First-principles data

## tetragonal MgIr2Be2 (No. 127)
Ziman's formula (on r2SCAN's electron-phonon coupling, with PBEsol's spin-orbit correction) results
r2SCAN phonon-limited temperature coefficient of resistivity α at 300 K with any correction for spin-orbit coupling: 0.361 % per K

## monoclinic CeTi2O6 (No. 15)
HSE results
calculated smallest direct gap: 3.26 eV
observed: CeTi2O6 (C2/m): band gap = 2.7 eV